Computed values

[HISS] ilmenite-type zinc metastannate (10-11) surface (#148), 13.1 Å thick: ionization potential = 8.5 eV
[HSE] orthorhombic perovskite cadmium metastannate (001) surface, 11.0 Å thick: ionization potential = 7.6 eV
[GGA-PBEsol] monoclinic Pb4O2SBr2 (010) surface (#12), 4.1 Å thick: ionization potential = 5.1 eV
[r²SCAN] monoclinic SrCF (010) surface (#12), 8.1 Å thick: ionization potential = 4.8 eV